First-principles data

crystal & space group & theory & result \\
\hline
KTaSiO$_5$ & C2/c, #15 & r2SCAN with spin–orbit coupling & r2SCAN+SOC band gap 3.97 eV \\
C$_{14}$H$_{22}$CoN$_4$O$_{10}$ & P$\bar{1}$, #2 & r2SCAN+rVV10 shifted to the HSE06 gap & refractive index at 589 nm in a direction 24° from the a axis 1.49; principal index of refraction at λ = 589 nm with vibration direction 13° from c 1.71; refractive index at 589 nm for light polarized at 13° to b 1.72 \\